ScPt₅Pd₂ (I4/mmm), V_Sc⁰, 32-atom cell, from the pure elements | SOGGA (remark: doubtful: it includes the strain energy of another functional's geometry) | E_form 5.71 eV
CaSnN₂ (I4̄2d), V_N⁰, 32-atom cell, from the pure elements | DFT-PBEsol | E_form 1.67 eV